Calculated properties

A Mo substitutional on Sn (MoSn) (3-fold site) in tritin tetroxide (space group P2₁/c) (1/12 substitution) was studied in rVV10, where its M_tot per cell equals 2 μ_B and its highest spin magnetic moment among all atomic sites equals 1.086 μ_B. A P substitutional on S (PS) (site 2 of 3) in ordered CdS₀.₆Te₀.₄ (space group Cm) (1/9 substitution) was studied in HISS (remark: doubtful: the k-mesh, or the interpolation on it, may be too coarse), where its M_tot per cell equals 0.000 μ_B.